## β-Si3N4(0001) with 6.0 NH2 and 6.0 NH per nm², band of the scissor of NH2 bonded to Si (4 modes per cell) at the reacting site before the step Ru(chd)(CO)3 → Ru(chd)(CO)2* + CO (chd = 1,3-cyclohexadiene), 1.5 nm² cell
rev-vdW-DF2 results
remark: such values missed their lab check in r2SCAN+rVV10
harmonic wavenumber (intensity-weighted mean): 1482 cm-1

## adsorbate-free Cu (111) facet, Al atom (bonded to 3 H and N, and to 3 Cu of the surface) of intact adsorbed AlH3(NMe3), coverage 1.14 per nm²
r2SCAN ΔSCF on r2SCAN+rVV10 geometries results
remark: its lab check passed, but had no case like this; its calibration, in a metal, may not carry over; at best metastable, as a reacted form is lower
core-level Al 2p3/2 binding energy (from the Fermi level, calibrated to one measured line): 73.31 eV

## TaSi2 (P6222), free-standing 1.2 nm thick (10-10) film, 17 atomic layers, both faces Si-terminated and cut 0.66 Å above the next Si layer, 300 K, current along [1-210], by projection on atomic spheres
DFT-r2SCAN results
share of the ballistic conductance (layer 13 from the top, Si): 1.8 %
share of the ballistic conductance (layer 14 from the top, Si): 1.4 %
share of the ballistic conductance (layer 15 from the top, Ta): 19.8 %
share of the ballistic conductance (layer 16 from the top, Si): 1.6 %
share of the ballistic conductance (layer 17 from the top, Si): 7.5 %

## clean α-Al₂O₃(0001) surface, band of the Si-O stretch of O bonded to three Al and Si (mixed with the symmetric Al-O stretch of O bonded to three Al and Si; one mode per cell) at the reacting site after the step SiMe2(NMe2)2 → SiMe2(NMe2)* + NMe2*, 1.4 nm² cell
DFT-PBEsol results
remark: not checked against measurements; other bonds also changed, which the equation doesn't show; the product may have lower forms
infrared intensity (per cell, field normal to the surface): 79 km/mol

## gaseous CrCp(CO)(NO), name: carbonyl(cyclopentadienyl)(nitrosyl)chromium
G0W0@ωB97X-D3(BJ)//ωB97X-D3(BJ) results
remark: not checked against measurements; spin-contaminated
binding energy of occupied level 1 (counted from the highest, with levels of like energy grouped): 7.4 eV
binding energy of occupied level 2 (counted from the highest, with levels of like energy grouped): 7.8 eV
binding energy of occupied level 3 (counted from the highest, with levels of like energy grouped): 8.5 eV
binding energy of occupied level 4 (counted from the highest, with levels of like energy grouped): 8.7 eV
binding energy of occupied level 5 (counted from the highest, with levels of like energy grouped): 8.9 eV
binding energy of occupied level 6 (counted from the highest, with levels of like energy grouped): 9.4 eV

## amorphous In2O3, O atom (bonded to 4 In; 3.50 Å from the defect) at an O vacancy with one H 3.8 Å away (charge -1; as H on metal; the missing O was bonded to 3 In; the metals nearest to the vacant site are In at 1.8 Å, In at 1.9 Å, In at 2.2 Å, In at 3.5 Å and In at 3.5 Å)
DFT-r2SCAN results
remark: not checked against measurements; a learned potential made the glass; it may ionize in a larger cell; metals trap two of the electrons, and in HSE06 such forms are almost never as stable as charge +1; without the cell's charged background, about 0.2 eV higher per unit of positive charge; with the core hole its sign may differ
initial-state O 1s binding-energy shift (relative to its element's mean in the defect-free film): 0.22 eV
initial-state O 1s binding-energy shift (relative to the same atom without the defect): 0.02 eV

## interstitial H in amorphous In-Mg oxide (In:Mg = 5:1), charge -1, as a hydroxyl whose O is bonded to In at 2.21 Å, In at 2.27 Å, In at 2.32 Å, with the next O 1.59 Å from H
DFT-r2SCAN results
remark: a learned potential made the glass; this method's wavenumbers just missed their lab check
harmonic O-H stretch wavenumber: 3277 cm-1
O-H bond length: 0.984 Å
Bader charge of H: 0.58 e

## elementary step Ir(CH₂CHCH₂)(CO)₃* → Ir(CH₂CCH₂)(CO)₃* + H* on NH-covered Ir(211) with 7.7 preadsorbed NH per nm², 1.82 nm² cell
rev-vdW-DF2 results
remark: this method missed its lab check on clean surfaces' barriers; an adsorbed state may be short-lived; it may split as it lands; the barrier may be far too high, as the path may not begin at the reactant's lowest pose
activation barrier from the adsorbed reactant: 0.59 eV

## bare m-HfO₂(001) surface, C atom (in C4H10AlO; bonded to 3 H and C; one of 2 alike) of reacted AlMe2(OiPr) (split into C4H10AlO (on Hf and O) and CH3 (on Hf)), coverage 0.95 per nm²
r2SCAN+rVV10 results
remark: the surface is metastable, as it has a lower form; other products may be lower
bond length C-H: 1.09 Å
bond length C-C: 1.51 Å
height above the adsorbate-free surface's top heavy atom: 3.1 Å

## clean Ag(111) surface after uptake of 10.4 O atoms/nm², removal of one surface atom as Ag(g), 0.86 nm² cell
rev-vdW-DF2//r2SCAN+rVV10 results
remark: not checked against measurements; a rebuilt layer, which a real surface needn't reach; an upper bound
removal energy (at the easiest site found, with any ligands taken from the surface): 2.91 eV

## clean AlN(101̄0), ordered monolayer of the phosphonic acid C10H6F17O3P (R-PO(OH)2 → RPO3H* + H*, R = 1H,1H,2H,2H-perfluorodecyl, H* on a surface anion), 2.59 molecules per nm², 2 per cell
BEEF-vdW on rev-vdW-DF2 geometries results
remark: this kind of calculation missed its lab check; such changes were mostly too negative; protons moved, so the layer isn't quite the equation's product
change in work function on coating (the step in the vacuum level, with no band bending): 2.36 eV

## a-InGaZnO (In:Ga:Zn = 2:1:2), Zn atom (neighbours O at 1.95, 1.97, 2.03 and 2.07 Å; nearest metal Zn at 2.88 Å; 2.66 Å from the defect) at interstitial H (charge +1; as a hydroxyl; nearest metals In at 2.6 Å, Zn at 2.7 Å, In at 2.7 Å, Ga at 2.7 Å and In at 3.0 Å)
HSE06 ΔSCF on r2SCAN geometries results
remark: not checked against measurements; a learned potential made the glass; without the cell's charged background, about 0.2 eV higher per unit of positive charge
core-level Zn 2p binding-energy shift (relative to its element's mean in the defect-free film): 0.64 eV